Relaxed structures from a DFT study of these cases:
- a 2-atom Nb cluster on Si(111), with one CH3 on each top Si atom
- a single Nb adatom on Si(111), with one CH3 on each top Si atom
- a 3-atom Nb cluster on Si(111), with one CH3 on each top Si atom
- a 4-atom Nb cluster on Si(111), with one CH3 on each top Si atom
- a 5-atom Nb cluster on Si(111), with one CH3 on each top Si atom
- a 6-atom Nb cluster on Si(111), with one CH3 on each top Si atom

They can include metastable forms and reference structures, such as a clean host or a free molecule. Learned potentials proposed many of the starting structures, and made any amorphous part.

A slab (C9H36NbSi54, net moment 1 μB), relaxed in r2SCAN+rVV10 with the first 27 atoms held:
100
Lattice="11.531 0 0 -5.7655 9.9861 0 0 0 29.4" pbc="T T F"
H 1.919 1.111 2
H 5.762 1.111 2
H 9.606 1.111 2
H -0.003 4.44 2
H 3.841 4.44 2
H 7.684 4.44 2
H -1.925 7.769 2
H 1.919 7.769 2
H 5.762 7.769 2
Si 1.919 1.111 3.496
Si 5.762 1.111 3.496
Si 9.606 1.111 3.496
Si -0.003 4.44 3.496
Si 3.841 4.44 3.496
Si 7.684 4.44 3.496
Si -1.925 7.769 3.496
Si 1.919 7.769 3.496
Si 5.762 7.769 3.496
Si 3.841 0.002 4.28
Si 7.684 0.002 4.28
Si 11.528 0.002 4.28
Si 1.919 3.33 4.28
Si 5.762 3.33 4.28
Si 9.606 3.33 4.28
Si -0.003 6.659 4.28
Si 3.841 6.659 4.28
Si 7.684 6.659 4.28
Si 3.83 0.015 6.63
Si 7.689 0.006 6.629
Si 11.528 0.001 6.63
Si 1.924 3.32 6.629
Si 5.766 3.333 6.641
Si 9.604 3.314 6.628
Si -0.003 6.657 6.61
Si 3.855 6.664 6.629
Si 7.678 6.662 6.627
Si 0.001 2.217 7.418
Si 3.847 2.229 7.444
Si 7.682 2.218 7.433
Si -1.927 5.541 7.37
Si 1.923 5.55 7.37
Si 5.767 5.55 7.434
Si -3.849 8.881 7.419
Si -0.011 8.879 7.37
Si 3.842 8.881 7.418
Si -1.902 5.559 9.708
Si 1.851 5.571 9.706
Si -0.026 8.81 9.707
Si 0.001 2.199 9.769
Si 3.836 2.236 9.798
Si 7.71 2.162 9.782
Si 5.755 5.598 9.783
Si -3.86 8.9 9.771
Si 3.853 8.879 9.769
Si 5.775 0.98 10.541
Si -0.016 4.418 10.537
Si 3.762 4.572 10.541
Si -1.959 7.756 10.54
Si 1.919 7.778 10.533
Si 1.936 1.125 10.579
Si 9.619 1.098 10.581
Si 7.781 4.455 10.555
Si 5.764 7.784 10.582
Nb 5.757 3.329 11.304
C 0.068 4.461 12.442
C -1.957 7.677 12.444
C 1.858 7.818 12.439
C 5.71 0.981 12.452
C 1.935 1.094 12.487
C 9.646 1.125 12.488
C 7.831 4.425 12.47
C 3.794 4.607 12.452
C 5.735 7.799 12.49
H 4.777 0.549 12.81
H 0.683 3.637 12.807
H 8.643 3.795 12.831
H 0.511 5.395 12.792
H 3.984 5.615 12.82
H -1.381 6.822 12.801
H -2.978 7.577 12.817
H 0.83 7.755 12.801
H 2.289 8.75 12.809
H 2.486 0.228 12.859
H 10.189 0.268 12.889
H 6.552 0.445 12.889
H 0.921 1.042 12.886
H 8.633 1.105 12.895
H 2.415 1.99 12.888
H 10.134 2.031 12.853
H 4.601 3.973 12.948
H 2.869 4.227 12.884
H -0.918 4.367 12.896
H 7.926 5.423 12.895
H 6.258 6.93 12.895
H 2.42 6.994 12.877
H 4.709 7.774 12.861
H -1.53 8.578 12.886
H 6.213 8.697 12.886
H 5.741 2.003 12.952
H 6.908 3.996 12.975

A slab (C9H36NbSi54, net moment 0.5 μB), relaxed in PBEsol with the first 27 atoms held:
100
Lattice="11.531 0 0 -5.7655 9.9861 0 0 0 29.4" pbc="T T F"
H 1.919 1.111 2
H 5.762 1.111 2
H 9.606 1.111 2
H -0.003 4.44 2
H 3.841 4.44 2
H 7.684 4.44 2
H -1.925 7.769 2
H 1.919 7.769 2
H 5.762 7.769 2
Si 1.919 1.111 3.496
Si 5.762 1.111 3.496
Si 9.606 1.111 3.496
Si -0.003 4.44 3.496
Si 3.841 4.44 3.496
Si 7.684 4.44 3.496
Si -1.925 7.769 3.496
Si 1.919 7.769 3.496
Si 5.762 7.769 3.496
Si 3.841 0.002 4.28
Si 7.684 0.002 4.28
Si 11.528 0.002 4.28
Si 1.919 3.33 4.28
Si 5.762 3.33 4.28
Si 9.606 3.33 4.28
Si -0.003 6.659 4.28
Si 3.841 6.659 4.28
Si 7.684 6.659 4.28
Si 3.827 0.015 6.626
Si 7.692 0.008 6.625
Si 11.527 0.001 6.627
Si 1.921 3.319 6.626
Si 5.762 3.33 6.64
Si 9.603 3.314 6.626
Si -0.002 6.659 6.605
Si 3.858 6.664 6.626
Si 7.677 6.662 6.625
Si -0.002 2.216 7.413
Si 3.842 2.227 7.437
Si 7.68 2.219 7.431
Si -1.925 5.543 7.359
Si 5.768 5.546 7.43
Si 1.926 5.55 7.357
Si -3.851 8.88 7.414
Si -0.009 8.883 7.358
Si 3.843 8.881 7.413
Si -1.881 5.576 9.694
Si 1.853 5.576 9.69
Si -0.012 8.809 9.692
Si -0.009 2.196 9.762
Si 3.807 2.221 9.789
Si 7.707 2.178 9.779
Si 5.769 5.589 9.778
Si -3.864 8.898 9.762
Si 3.86 8.88 9.761
Si 5.745 0.98 10.519
Si -0.01 4.415 10.529
Si 3.751 4.549 10.517
Si 7.797 4.464 10.523
Si -1.954 7.771 10.531
Si 1.931 7.78 10.527
Si 1.918 1.118 10.578
Si 9.607 1.1 10.577
Si 5.766 7.773 10.576
Nb 5.756 3.327 11.274
C 5.696 1.028 12.424
C 7.789 4.407 12.43
C 0.061 4.459 12.433
C 3.816 4.561 12.422
C -1.948 7.695 12.434
C 1.864 7.812 12.431
C 1.911 1.085 12.484
C 9.64 1.116 12.482
C 5.739 7.791 12.482
H 4.757 0.601 12.805
H 0.708 3.648 12.805
H 8.616 3.788 12.81
H 0.472 5.416 12.791
H 3.965 5.582 12.804
H -1.33 6.857 12.795
H -2.974 7.55 12.809
H 0.83 7.704 12.792
H 2.261 8.768 12.806
H 2.498 0.231 12.859
H 10.225 0.271 12.878
H 6.552 0.5 12.868
H 0.887 0.996 12.878
H 8.62 1.05 12.892
H 2.359 2.006 12.89
H 10.094 2.048 12.854
H 5.733 2.076 12.918
H 6.852 3.942 12.926
H 4.674 3.957 12.915
H 2.909 4.125 12.866
H -0.937 4.327 12.878
H 7.844 5.414 12.868
H 6.302 6.936 12.889
H 2.467 7 12.867
H 4.705 7.724 12.857
H -1.555 8.625 12.874
H 6.187 8.717 12.877

A slab (C9H36NbSi54, net moment 0.5 μB), relaxed in rev-vdW-DF2 with the first 27 atoms held:
100
Lattice="11.531 0 0 -5.7655 9.9861 0 0 0 29.4" pbc="T T F"
H 1.919 1.111 2
H 5.762 1.111 2
H 9.606 1.111 2
H -0.003 4.44 2
H 3.841 4.44 2
H 7.684 4.44 2
H -1.925 7.769 2
H 1.919 7.769 2
H 5.762 7.769 2
Si 1.919 1.111 3.496
Si 5.762 1.111 3.496
Si 9.606 1.111 3.496
Si -0.003 4.44 3.496
Si 3.841 4.44 3.496
Si 7.684 4.44 3.496
Si -1.925 7.769 3.496
Si 1.919 7.769 3.496
Si 5.762 7.769 3.496
Si 3.841 0.002 4.28
Si 7.684 0.002 4.28
Si 11.528 0.002 4.28
Si 1.919 3.33 4.28
Si 5.762 3.33 4.28
Si 9.606 3.33 4.28
Si -0.003 6.659 4.28
Si 3.841 6.659 4.28
Si 7.684 6.659 4.28
Si 3.828 0.015 6.638
Si 7.691 0.009 6.637
Si 11.528 0.002 6.639
Si 1.923 3.32 6.637
Si 9.604 3.314 6.637
Si -0.002 6.659 6.616
Si 3.858 6.665 6.637
Si 7.677 6.662 6.636
Si 5.763 3.331 6.651
Si 0 2.217 7.437
Si -1.925 5.543 7.385
Si 1.926 5.552 7.382
Si -3.85 8.88 7.437
Si -0.009 8.883 7.383
Si 3.844 8.882 7.436
Si 3.843 2.227 7.46
Si 7.681 2.219 7.454
Si 5.768 5.547 7.453
Si -1.88 5.572 9.73
Si 1.86 5.578 9.725
Si -0.013 8.814 9.726
Si -0.005 2.199 9.796
Si 3.81 2.222 9.82
Si 7.71 2.18 9.81
Si 5.771 5.591 9.809
Si -3.862 8.896 9.797
Si 3.859 8.883 9.795
Si 5.749 0.982 10.57
Si 1.923 1.118 10.617
Si 9.61 1.104 10.615
Si -0.003 4.419 10.57
Si 7.799 4.467 10.575
Si 3.753 4.55 10.569
Si -1.951 7.767 10.57
Si 1.929 7.783 10.567
Si 5.766 7.774 10.615
Nb 5.757 3.328 11.331
C 5.697 0.99 12.489
C 1.924 1.087 12.534
C 9.639 1.124 12.532
C 7.828 4.427 12.497
C 0.077 4.462 12.483
C 3.785 4.583 12.488
C -1.948 7.686 12.485
C 1.858 7.823 12.481
C 5.738 7.787 12.532
H 0.503 5.41 12.84
H -1.349 6.838 12.844
H 0.824 7.736 12.842
H 2.494 0.225 12.908
H 10.205 0.271 12.931
H 6.547 0.446 12.923
H 4.757 0.565 12.862
H 0.903 1.017 12.935
H 8.619 1.079 12.941
H 2.39 1.998 12.938
H 10.11 2.046 12.903
H 0.708 3.642 12.854
H 8.653 3.807 12.868
H 2.869 4.16 12.921
H -0.918 4.348 12.935
H 7.899 5.435 12.926
H 3.935 5.603 12.864
H 6.283 6.922 12.938
H 2.442 7.005 12.925
H -2.974 7.561 12.859
H 4.706 7.741 12.907
H -1.539 8.602 12.931
H 6.202 8.701 12.931
H 2.271 8.771 12.855
H 5.745 2.023 12.989
H 4.625 3.979 12.987
H 6.9 3.978 13

A slab (C9H36Nb2Si54), relaxed in r2SCAN+rVV10 with the first 27 atoms held:
101
Lattice="11.531 0 0 -5.7655 9.9861 0 0 0 29.4" pbc="T T F"
H 1.919 1.111 2
H 5.762 1.111 2
H 9.606 1.111 2
H -0.003 4.44 2
H 3.841 4.44 2
H 7.684 4.44 2
H -1.925 7.769 2
H 1.919 7.769 2
H 5.762 7.769 2
Si 1.919 1.111 3.496
Si 5.762 1.111 3.496
Si 9.606 1.111 3.496
Si -0.003 4.44 3.496
Si 3.841 4.44 3.496
Si 7.684 4.44 3.496
Si -1.925 7.769 3.496
Si 1.919 7.769 3.496
Si 5.762 7.769 3.496
Si 3.841 0.002 4.28
Si 7.684 0.002 4.28
Si 11.528 0.002 4.28
Si 1.919 3.33 4.28
Si 5.762 3.33 4.28
Si 9.606 3.33 4.28
Si -0.003 6.659 4.28
Si 3.841 6.659 4.28
Si 7.684 6.659 4.28
Si 3.838 0 6.631
Si 7.682 0.003 6.633
Si 11.526 0.003 6.633
Si 1.914 3.331 6.632
Si 5.761 3.331 6.632
Si 9.603 3.331 6.633
Si -0.008 6.663 6.63
Si 3.839 6.662 6.632
Si 7.683 6.661 6.631
Si -0.009 2.223 7.427
Si 3.835 2.22 7.418
Si 7.679 2.223 7.427
Si -1.929 5.552 7.426
Si 1.911 5.555 7.417
Si 5.76 5.553 7.422
Si -3.852 8.881 7.426
Si -0.007 8.882 7.429
Si 3.836 8.882 7.427
Si -0.009 2.225 9.779
Si 3.835 2.213 9.768
Si 7.68 2.224 9.779
Si -1.927 5.556 9.778
Si 1.903 5.563 9.767
Si 5.77 5.561 9.774
Si -3.849 8.883 9.779
Si -0.008 8.884 9.782
Si 3.836 8.885 9.779
Si 3.831 4.446 10.517
Si 1.909 1.116 10.578
Si 5.756 1.119 10.581
Si 9.599 1.117 10.581
Si -0.011 4.443 10.578
Si 7.683 4.443 10.576
Si -1.931 7.774 10.581
Si 1.913 7.778 10.58
Si 5.756 7.778 10.578
C 3.78 4.418 12.432
C 1.901 1.103 12.483
C 5.738 1.123 12.484
C 9.592 1.114 12.485
C -0.011 4.443 12.483
C 7.689 4.442 12.483
C -1.937 7.767 12.485
C 1.906 7.776 12.484
C 5.754 7.764 12.481
H 4.409 3.59 12.791
H 2.748 4.275 12.765
H 4.182 5.365 12.825
H 2.519 0.292 12.871
H 6.364 0.324 12.884
H 10.189 0.288 12.877
H 0.888 0.966 12.866
H 4.726 0.974 12.867
H 8.578 1.008 12.874
H 2.284 2.04 12.892
H 10.006 2.043 12.879
H 6.108 2.067 12.889
H 0.589 3.621 12.879
H 8.3 3.627 12.874
H -1.024 4.332 12.874
H 6.675 4.318 12.881
H 0.397 5.375 12.877
H 8.088 5.381 12.87
H 6.369 6.947 12.866
H -1.327 6.95 12.874
H 2.536 6.98 12.885
H -2.948 7.646 12.876
H 0.896 7.631 12.873
H 4.747 7.628 12.88
H -1.535 8.702 12.881
H 2.282 8.723 12.875
H 6.148 8.698 12.884
Nb 4.111 4.424 15.112
Nb 6.02 5.008 15.672

A slab (C9H36Nb2Si54, net moment 2 μB), relaxed in r2SCAN+rVV10 with the first 27 atoms held:
101
Lattice="11.531 0 0 -5.7655 9.9861 0 0 0 29.4" pbc="T T F"
H 1.919 1.111 2
H 5.762 1.111 2
H 9.606 1.111 2
H -0.003 4.44 2
H 3.841 4.44 2
H 7.684 4.44 2
H -1.925 7.769 2
H 1.919 7.769 2
H 5.762 7.769 2
Si 1.919 1.111 3.496
Si 5.762 1.111 3.496
Si 9.606 1.111 3.496
Si -0.003 4.44 3.496
Si 3.841 4.44 3.496
Si 7.684 4.44 3.496
Si -1.925 7.769 3.496
Si 1.919 7.769 3.496
Si 5.762 7.769 3.496
Si 3.841 0.002 4.28
Si 7.684 0.002 4.28
Si 11.528 0.002 4.28
Si 1.919 3.33 4.28
Si 5.762 3.33 4.28
Si 9.606 3.33 4.28
Si -0.003 6.659 4.28
Si 3.841 6.659 4.28
Si 7.684 6.659 4.28
Si 3.842 0.004 6.632
Si 7.687 0.002 6.625
Si 11.521 0.002 6.625
Si -1.932 3.347 6.638
Si 1.915 3.328 6.633
Si 5.757 3.333 6.634
Si -3.843 6.66 6.638
Si -0.011 6.652 6.638
Si 3.838 6.657 6.631
Si -0.017 2.221 7.408
Si 3.835 2.222 7.429
Si 7.679 2.221 7.412
Si 1.914 5.547 7.423
Si 5.76 5.555 7.424
Si -3.855 8.887 7.411
Si 0.002 8.878 7.409
Si 3.837 8.877 7.419
Si -1.93 5.56 7.474
Si -0.02 2.213 9.754
Si 3.834 2.225 9.785
Si 7.682 2.213 9.76
Si 1.92 5.548 9.777
Si 5.753 5.556 9.777
Si -3.866 8.9 9.757
Si 0.017 8.893 9.756
Si 3.837 8.873 9.77
Si -1.931 5.571 9.871
Si -1.927 7.832 10.542
Si 1.898 1.128 10.576
Si 5.758 1.115 10.574
Si 9.592 1.104 10.569
Si 0.003 4.421 10.562
Si 3.839 4.444 10.584
Si 7.658 4.424 10.564
Si 1.919 7.764 10.576
Si 5.761 7.778 10.575
C -1.927 8.165 12.422
C 5.749 1.062 12.484
C 9.529 1.079 12.473
C 1.81 1.187 12.483
C 0.064 4.319 12.461
C 7.573 4.339 12.459
C 3.879 4.448 12.49
C 1.969 7.717 12.474
C 5.772 7.845 12.476
H -1.902 9.243 12.573
H 8.505 0.921 12.814
H 0.772 1.247 12.814
H 0.809 3.606 12.816
H 6.68 3.818 12.807
H 2.711 6.989 12.808
H 6.071 8.839 12.815
H 6.169 0.124 12.85
H 10.143 0.275 12.879
H 4.734 1.149 12.877
H 6.336 1.874 12.912
H 9.879 2.017 12.908
H 2.333 2.066 12.864
H 4.419 3.577 12.868
H 8.425 3.798 12.9
H -0.886 3.941 12.887
H 2.875 4.43 12.917
H 0.32 5.277 12.943
H 4.386 5.338 12.868
H 7.492 5.335 12.936
H 6.476 7.133 12.913
H 1.013 7.416 12.912
H 4.785 7.637 12.89
H 2.239 8.686 12.897
H 2.251 0.311 12.957
H -1.016 7.845 12.989
H -2.849 7.859 12.976
Nb -1.899 5.941 13.501
Nb -1.885 6.078 15.584

A slab (C9H36Nb2Si54), relaxed in r2SCAN+rVV10 with the first 27 atoms held:
101
Lattice="11.531 0 0 -5.7655 9.9861 0 0 0 29.4" pbc="T T F"
H 1.919 1.111 2
H 5.762 1.111 2
H 9.606 1.111 2
H -0.003 4.44 2
H 3.841 4.44 2
H 7.684 4.44 2
H -1.925 7.769 2
H 1.919 7.769 2
H 5.762 7.769 2
Si 1.919 1.111 3.496
Si 5.762 1.111 3.496
Si 9.606 1.111 3.496
Si -0.003 4.44 3.496
Si 3.841 4.44 3.496
Si 7.684 4.44 3.496
Si -1.925 7.769 3.496
Si 1.919 7.769 3.496
Si 5.762 7.769 3.496
Si 3.841 0.002 4.28
Si 7.684 0.002 4.28
Si 11.528 0.002 4.28
Si 1.919 3.33 4.28
Si 5.762 3.33 4.28
Si 9.606 3.33 4.28
Si -0.003 6.659 4.28
Si 3.841 6.659 4.28
Si 7.684 6.659 4.28
Si 3.839 0.001 6.628
Si 7.684 0.001 6.629
Si 11.528 0.001 6.629
Si 1.917 3.33 6.629
Si 5.762 3.33 6.63
Si 9.606 3.329 6.628
Si -3.844 6.659 6.627
Si -0.005 6.659 6.625
Si 3.842 6.661 6.628
Si -0.004 2.22 7.415
Si 3.839 2.22 7.413
Si 7.684 2.22 7.413
Si -1.923 5.548 7.412
Si 1.917 5.552 7.405
Si 5.765 5.551 7.409
Si -3.847 8.876 7.413
Si -0.004 8.876 7.408
Si 3.841 8.879 7.414
Si -0.003 2.221 9.765
Si 3.833 2.221 9.765
Si 7.694 2.227 9.763
Si -1.92 5.551 9.76
Si 1.907 5.559 9.752
Si 5.772 5.557 9.757
Si -3.846 8.878 9.762
Si -0.005 8.872 9.757
Si 3.842 8.881 9.764
Si 5.767 1.111 10.524
Si 3.837 4.454 10.512
Si 1.913 1.107 10.559
Si 9.608 1.111 10.561
Si -0.001 4.439 10.557
Si 7.69 4.444 10.552
Si -1.927 7.767 10.557
Si 1.92 7.774 10.556
Si 5.762 7.772 10.557
C 5.734 1.038 12.44
C 3.828 4.501 12.428
C 1.906 1.082 12.463
C 9.603 1.113 12.466
C 0.025 4.438 12.461
C 7.711 4.432 12.45
C -1.933 7.739 12.462
C 1.91 7.778 12.461
C 5.754 7.766 12.462
H 4.695 0.852 12.75
H 2.464 0.224 12.845
H 6.363 0.227 12.811
H 0.647 3.627 12.845
H 4.45 3.637 12.76
H 8.384 3.662 12.83
H 2.814 4.385 12.82
H 0.423 5.377 12.85
H 4.247 5.447 12.779
H -1.335 6.909 12.841
H -2.949 7.619 12.844
H 0.897 7.663 12.85
H 10.189 0.281 12.86
H 0.889 1.012 12.852
H 8.588 1.023 12.86
H 2.363 1.979 12.891
H 6.08 2.006 12.857
H 10.029 2.037 12.859
H 6.723 4.216 12.871
H -0.978 4.308 12.869
H 8.041 5.391 12.854
H 6.343 6.936 12.858
H 2.514 6.963 12.865
H 4.739 7.67 12.852
H -1.528 8.66 12.885
H 2.316 8.713 12.852
H 6.174 8.692 12.86
Nb 5.109 1.828 14.977
Nb 4.585 3.846 14.954

A slab (C9H36Nb2Si54), relaxed in r2SCAN+rVV10 with the first 27 atoms held:
101
Lattice="11.531 0 0 -5.7655 9.9861 0 0 0 29.4" pbc="T T F"
H 1.919 1.111 2
H 5.762 1.111 2
H 9.606 1.111 2
H -0.003 4.44 2
H 3.841 4.44 2
H 7.684 4.44 2
H -1.925 7.769 2
H 1.919 7.769 2
H 5.762 7.769 2
Si 1.919 1.111 3.496
Si 5.762 1.111 3.496
Si 9.606 1.111 3.496
Si -0.003 4.44 3.496
Si 3.841 4.44 3.496
Si 7.684 4.44 3.496
Si -1.925 7.769 3.496
Si 1.919 7.769 3.496
Si 5.762 7.769 3.496
Si 3.841 0.002 4.28
Si 7.684 0.002 4.28
Si 11.528 0.002 4.28
Si 1.919 3.33 4.28
Si 5.762 3.33 4.28
Si 9.606 3.33 4.28
Si -0.003 6.659 4.28
Si 3.841 6.659 4.28
Si 7.684 6.659 4.28
Si 3.841 0.002 6.63
Si 7.685 0 6.629
Si 11.526 0.004 6.628
Si 1.919 3.331 6.629
Si 5.762 3.331 6.63
Si 9.606 3.329 6.625
Si -0.003 6.657 6.63
Si 3.84 6.66 6.63
Si 7.681 6.659 6.629
Si -0.004 2.223 7.412
Si 3.84 2.221 7.413
Si 7.685 2.221 7.409
Si -1.927 5.547 7.406
Si 1.919 5.55 7.416
Si 5.76 5.549 7.415
Si -3.85 8.88 7.409
Si -0.003 8.877 7.413
Si 3.841 8.879 7.414
Si -0.007 2.224 9.762
Si 3.83 2.227 9.764
Si 7.69 2.224 9.758
Si -1.928 5.536 9.754
Si 5.759 5.55 9.766
Si 1.918 5.551 9.767
Si -3.858 8.883 9.759
Si 0 8.873 9.766
Si 3.84 8.88 9.765
Si 5.76 1.117 10.524
Si -1.936 7.759 10.514
Si 1.911 1.115 10.554
Si 9.607 1.111 10.559
Si -0.004 4.443 10.559
Si 3.838 4.443 10.562
Si 7.679 4.439 10.557
Si 1.924 7.767 10.562
Si 5.759 7.767 10.559
C 5.83 1.123 12.441
C -1.972 7.726 12.43
C 1.905 1.137 12.453
C 9.627 1.118 12.464
C 3.835 4.436 12.468
C 7.675 4.425 12.463
C -0.02 4.462 12.463
C 1.944 7.773 12.466
C 5.766 7.763 12.465
H 6.497 0.307 12.754
H 10.231 0.295 12.849
H 0.902 0.965 12.85
H 4.815 0.95 12.85
H 10.05 2.049 12.847
H 2.254 2.097 12.837
H 6.225 2.069 12.816
H 6.66 4.321 12.85
H -1.036 4.357 12.848
H -1.352 6.915 12.82
H -2.999 7.597 12.779
H -1.554 8.702 12.766
H 2.417 8.68 12.85
H 2.566 0.373 12.877
H 8.623 1.014 12.879
H 0.576 3.644 12.872
H 4.412 3.598 12.863
H 8.268 3.595 12.852
H 2.819 4.351 12.856
H 8.089 5.348 12.871
H 0.39 5.397 12.851
H 4.267 5.356 12.865
H 2.503 6.921 12.857
H 6.35 6.928 12.855
H 0.937 7.731 12.891
H 4.752 7.671 12.86
H 6.196 8.685 12.862
Nb 5.46 0.193 14.998
Nb -1.77 8.697 14.976

A slab (C9H36Nb2Si54), relaxed in r2SCAN+rVV10 with the first 27 atoms held:
101
Lattice="11.531 0 0 -5.7655 9.9861 0 0 0 29.4" pbc="T T F"
H 1.919 1.111 2
H 5.762 1.111 2
H 9.606 1.111 2
H -0.003 4.44 2
H 3.841 4.44 2
H 7.684 4.44 2
H -1.925 7.769 2
H 1.919 7.769 2
H 5.762 7.769 2
Si 1.919 1.111 3.496
Si 5.762 1.111 3.496
Si 9.606 1.111 3.496
Si -0.003 4.44 3.496
Si 3.841 4.44 3.496
Si 7.684 4.44 3.496
Si -1.925 7.769 3.496
Si 1.919 7.769 3.496
Si 5.762 7.769 3.496
Si 3.841 0.002 4.28
Si 7.684 0.002 4.28
Si 11.528 0.002 4.28
Si 1.919 3.33 4.28
Si 5.762 3.33 4.28
Si 9.606 3.33 4.28
Si -0.003 6.659 4.28
Si 3.841 6.659 4.28
Si 7.684 6.659 4.28
Si 3.84 0.004 6.63
Si 7.686 0 6.628
Si 11.529 0.002 6.629
Si -1.922 3.332 6.629
Si 1.92 3.332 6.629
Si 5.763 3.33 6.629
Si -0.005 6.664 6.627
Si 3.835 6.658 6.625
Si 7.682 6.661 6.628
Si -0.001 2.221 7.413
Si 3.842 2.221 7.416
Si 7.688 2.219 7.407
Si -1.925 5.553 7.409
Si 1.912 5.551 7.411
Si 5.757 5.551 7.405
Si -3.847 8.879 7.415
Si -0.003 8.883 7.416
Si 3.842 8.876 7.411
Si 0.003 2.221 9.764
Si 3.841 2.227 9.767
Si 7.693 2.219 9.755
Si -1.915 5.56 9.757
Si 1.914 5.552 9.759
Si 5.751 5.553 9.75
Si -3.846 8.88 9.767
Si 0 8.884 9.768
Si 3.842 8.874 9.761
Si 9.615 1.106 10.547
Si 7.684 4.45 10.505
Si 1.923 1.112 10.559
Si 5.768 1.122 10.552
Si -0.005 4.439 10.555
Si 3.832 4.446 10.553
Si -1.922 7.776 10.558
Si 1.92 7.769 10.556
Si 5.765 7.766 10.556
C 7.631 4.44 12.416
C 1.926 1.108 12.465
C 5.793 1.131 12.466
C 9.634 1.064 12.451
C -0.039 4.437 12.46
C 3.779 4.453 12.454
C 5.764 7.74 12.462
C -1.914 7.777 12.462
C 1.919 7.768 12.461
H 6.849 3.712 12.692
H 9.045 0.226 12.829
H 10.652 0.956 12.829
H 6.825 1.057 12.831
H -0.654 3.615 12.834
H 3.17 3.625 12.824
H 8.595 4.14 12.836
H -0.455 5.369 12.847
H 3.345 5.381 12.83
H 7.345 5.409 12.823
H 5.174 6.904 12.843
H -0.9 7.655 12.849
H 1.334 0.278 12.856
H 5.232 0.293 12.886
H 2.94 1.009 12.857
H 1.505 2.034 12.86
H 9.215 1.977 12.886
H 5.344 2.05 12.863
H 0.963 4.318 12.875
H 4.77 4.347 12.903
H -2.523 6.966 12.864
H 1.305 6.954 12.852
H 2.929 7.644 12.854
H 6.778 7.639 12.854
H -2.31 8.716 12.854
H 1.52 8.705 12.854
H 5.342 8.661 12.868
Nb 7.12 3.023 14.912
Nb 5.695 3.984 16.088

A slab (C9H36Nb2Si54, net moment 2 μB), relaxed in r2SCAN+rVV10 with the first 27 atoms held:
101
Lattice="11.531 0 0 -5.7655 9.9861 0 0 0 29.4" pbc="T T F"
H 1.919 1.111 2
H 5.762 1.111 2
H 9.606 1.111 2
H -0.003 4.44 2
H 3.841 4.44 2
H 7.684 4.44 2
H -1.925 7.769 2
H 1.919 7.769 2
H 5.762 7.769 2
Si 1.919 1.111 3.496
Si 5.762 1.111 3.496
Si 9.606 1.111 3.496
Si -0.003 4.44 3.496
Si 3.841 4.44 3.496
Si 7.684 4.44 3.496
Si -1.925 7.769 3.496
Si 1.919 7.769 3.496
Si 5.762 7.769 3.496
Si 3.841 0.002 4.28
Si 7.684 0.002 4.28
Si 11.528 0.002 4.28
Si 1.919 3.33 4.28
Si 5.762 3.33 4.28
Si 9.606 3.33 4.28
Si -0.003 6.659 4.28
Si 3.841 6.659 4.28
Si 7.684 6.659 4.28
Si 3.838 0.001 6.628
Si 7.685 0.003 6.631
Si 11.528 0.001 6.626
Si 1.914 3.332 6.633
Si 5.759 3.328 6.631
Si 9.602 3.332 6.631
Si -0.002 6.661 6.633
Si 3.838 6.656 6.633
Si 7.681 6.662 6.626
Si -0.009 2.219 7.408
Si 3.835 2.219 7.41
Si 7.681 2.221 7.416
Si 1.915 5.55 7.427
Si 5.764 5.549 7.41
Si -1.929 5.555 7.407
Si -3.849 8.879 7.411
Si -0.005 8.883 7.412
Si 3.843 8.877 7.407
Si -0.009 2.206 9.759
Si 3.835 2.216 9.761
Si 7.681 2.223 9.769
Si -1.938 5.559 9.756
Si 1.915 5.551 9.79
Si 5.768 5.556 9.759
Si -3.849 8.88 9.762
Si -0.011 8.888 9.764
Si 3.849 8.881 9.756
Si -0.025 4.428 10.519
Si 3.851 4.436 10.533
Si 1.92 7.786 10.532
Si 1.912 1.11 10.559
Si 5.756 1.119 10.561
Si 9.597 1.106 10.559
Si 7.684 4.441 10.559
Si -1.927 7.777 10.557
Si 5.765 7.767 10.559
C -0.119 4.415 12.426
C 3.883 4.391 12.431
C 1.935 7.855 12.434
C 1.849 1.087 12.461
C 9.578 1.057 12.465
C 5.721 1.156 12.468
C 7.729 4.452 12.466
C 5.8 7.73 12.461
C -1.936 7.841 12.461
H 10.099 0.174 12.839
H 0.828 0.903 12.802
H 8.553 1.022 12.838
H 4.694 1.134 12.836
H 6.19 2.065 12.848
H 8.267 3.583 12.847
H 4.711 3.794 12.813
H 2.978 3.899 12.831
H -1.064 3.997 12.774
H 8.23 5.346 12.841
H -0.108 5.449 12.81
H 6.466 6.94 12.813
H -1.576 8.81 12.81
H 2.11 8.867 12.8
H 2.483 0.3 12.872
H 6.248 0.304 12.899
H 10.059 1.934 12.901
H 2.172 2.032 12.901
H 0.677 3.804 12.887
H 6.724 4.433 12.89
H 3.989 5.391 12.888
H -1.298 7.078 12.91
H 2.77 7.259 12.857
H 0.977 7.534 12.869
H 4.815 7.534 12.889
H -2.943 7.698 12.854
H 6.158 8.675 12.873
Nb 1.838 5.538 14.044
Nb 2.097 5.57 16.03
